When an O atom (bonded to 1 In, 1 Ga and 1 Zn; 3.39 Å from the defect) at an O vacancy with one H 3.4 Å away (charge -1; as H on metal; the missing O was bonded to 3 In and 1 Ga; the metals nearest to the vacant site are Ga at 1.5 Å, Zn at 1.9 Å, Ga at 2.2 Å, Zn at 3.2 Å and Ga at 3.3 Å) in amorphous InGaZnO4 is calculated with LAK on r2SCAN geometries (remark: such values missed their lab check; a learned potential made the glass; metals trap two of the electrons, and in HSE06 such forms are almost never as stable as charge +1), the ¹⁷O quadrupole coupling C_Q (eQV_zz/h) is 3.95 MHz.

We ran HSE06 on r2SCAN geometries on a Ga atom (with a share of the trapped electrons; neighbours O at 1.87, 1.88 and 1.94 Å; nearest metal Zn at 2.44 Å; 1.55 Å from the defect) at an O vacancy (charge 0; the missing O was bonded to 1 Ga and 3 Zn; nearest metals Ga at 1.5 Å, Zn at 1.6 Å, Zn at 2.7 Å, Zn at 2.8 Å and Zn at 3.1 Å) in amorphous Ga-Zn oxide (Ga:Zn = 1:5) (remark: such values missed their lab check; a learned potential made the glass) and found that its quadrupole interaction constant C_Q of the ⁷¹Ga nucleus is -18.3 MHz and its quadrupole asymmetry parameter η is 0.77.